- CoCuSi4 [R-3m], (11-20) surface, 7.8 Å film: GGA-PBEsol workfunction 4.6 eV
- willemite-II Si3N4 [I-43d], neutral Si vacancy, 28-atom cell: r²SCAN (remark: doubtful) highest spin magnetic moment among all atomic sites 0.519 μB
- Os2P2NCl [Pc], (010) surface, 16.8 Å film: LDA average nearest-neighbor distance ⟨dNN⟩ 2.062 Å, vertical distance between the film's topmost and bottommost nuclei 17.46 Å, minimum distance between any two atoms 1.700 Å
- Al4As3Sb [Pmm2]: GGA-PBEsol electron effective mass 0.20 m₀